| Compound | Space group | System | Theory | Remark | Result |
|---|---|---|---|---|---|
| Cu2LaYS4 | I-4m2, No. 119 | - | r2SCAN | - | mean electron mass 1.02 electron masses |
| Te2Se | P6_3mc, No. 186 | [0001] axis strained uniaxially by -1.5% | rev-vdW-DF2 | doubtful: the gap is so narrow that the bands may be inverted | mean electron mass 0.08 electron masses |
| Y3Au4As4 | Immm, No. 71 | - | PBEsol | - | energy of formation -0.7 eV per atom |
| HgSnSeTe | R3m, No. 160 | - | rVV10 | - | lowest optical phonon at the zone centre (negative if imaginary) 57.49 cm⁻¹ |
| LiOsF6 | R-3, No. 148 | - | BEEF-vdW | - | calculated band gap 1.4 eV |
| Mg2Pb2SnSe5 | I4/mmm, No. 139 | external pressure of 4 GPa | HSE06 | - | calculated band gap 0.3 eV |
| Hf2Ni2SiGe3 | Amm2, No. 38 | - | HSE12s+SOC | - | density of states within about 0.2 eV of the Fermi level 0.183 states/eV per atom |
| NaBiW2O8 | C2/m | - | HSE06 | - | lattice constant a 10.23 Å; lattice constant b 11.10 Å; lattice constant c 7.264 Å; density 7.410 g/cm³; mean distance to the nearest neighbour 1.915 Å; β of the conventional cell 127.7 ° |
| CaRhCoSnSi | Imm2, No. 44 | - | r2SCAN | - | density of states within about 0.2 eV of the Fermi level 0.351 states/eV per atom |
| LiHfIrSn | F-43m, No. 216 | - | PBEsol | - | calculated band gap 1.8 eV |
| NbMoAs4 | P2/m, No. 10 | - | HSE06 | - | calculated band gap 0.0 eV |
| Ba2Sr2Se3Te | Pmmm, No. 47 | under biaxial strain of +2% in the (001) plane, other dimensions fixed | sX-LDA | - | calculated smallest direct gap 2.313 eV |
| Sn3PbTe4 | Pm-3m | - | HSE06 | - | calculated band gap 0.2 eV |
| HfSn2S5Se | Cm, No. 8 | external pressure of 1 GPa | rev-vdW-DF2 | - | mean electron mass 1.03 electron masses |
| Hg2Zn3Te5 | R3m, No. 160 | - | vdW-DF3-opt1 | doubtful: it includes the strain energy of another functional's geometry | energy of formation -0.2 eV per atom |
| Al4NP2Sb | Ima2, No. 46 | - | HSE06 | doubtful: it includes the strain energy of another functional's geometry | energy relative to the Pm order with 46% unlike pairs 6.747 meV/atom |